Calculated properties

1. La2GeO4Se (space group Pbcm): r2SCAN shifted to the HSE06 gap long-wavelength refractive index 2.20, clamped-ion dielectric permittivity ε(∞) 4.83, optical constant n at 589 nm 2.29, optical anisotropy Δn in the long-wavelength limit 0.060, Δn at 589 nm 0.056, Abbe coefficient 17
2. GaCr2VO6 (space group R3, No. 146): r2SCAN+U elastic tensor component C15 1.7 GPa
3. Ti5O9 (space group P-1, No. 2): r2SCAN+U number of 3d electrons per titanium atom in filled states 2.0, centre of gravity of the occupied Ti 3d states with respect to the top of the valence band -4.95 eV, number of 2p electrons per oxygen atom in filled states 4.9, centre of gravity of the occupied O 2p states with respect to the top of the valence band -5.06 eV
4. C8H8N2OS (space group P-1, No. 2): r2SCAN+rVV10 distance to the convex hull 188 meV atom⁻¹, cohesive energy 4.93 eV per atom, mass density 1.60 g cm⁻³
5. TlFeI3 (space group Pnma, No. 62): r2SCAN+U+rVV10 electron density-of-states effective mass 4.6 m₀, effective density of states at the conduction band edge at 300 K 2.5e+20 cm⁻³, energy distance to the next-lowest conduction band with the same spin orientation 0.00 eV, hole effective mass m_h* 0.94 m₀, m_h* (DOS) 1.3 m₀, valence-band effective DOS at 300 K 3.9e+19 cm⁻³
6. AuInSb (space group P3m1): r2SCAN+rVV10 Drude plasma frequency 8.25 eV, root-mean-square Fermi velocity 11.2 ×10⁵ m/s, resistivity–mean free path product (ρλ) 8.41 ×10⁻¹⁶ Ω m², ω_p,min 7.81 eV, maximum Drude plasma frequency 8.46 eV, figure of merit ρλ along the optimal transport axis 8.09 ×10⁻¹⁶ Ω m²
7. β-Li3N (space group P63/mmc, No. 194): r²SCAN VB1–VB2 splitting 0.00 eV
8. Y2Fe7B3 (space group P6/mmm): r²SCAN partial DOS of Y 4d states at E_F per eV and Y atom 0.21, partial DOS of Fe 3d states at E_F per eV and Fe atom 0.29, partial DOS of B 2p states at E_F per eV and B atom 0.11
9. Ta3WMo (space group C2/m, No. 12): r²SCAN DOS(E_F) (with SOC) 0.76 per eV per atom
10. RbReF6 (space group R-3m): r²SCAN theoretical smallest direct gap 0.34 eV, theoretical band gap with SOC 0.37 eV
11. C16H11FO4 (space group P-1, No. 2): HSE theoretical smallest direct gap 2.85 eV, theoretical band gap with SOC 2.85 eV
12. TlCu2ZrF8 (space group C2/m, No. 12): r2SCAN+U number of 4d electrons per zirconium atom in filled states 1.5, Zr 4d-band center vs. E_F (occupied states) -7.10 eV, number of 2p electrons per fluorine atom in filled states 5.6, F 2p-band center vs. E_F (occupied states) -5.86 eV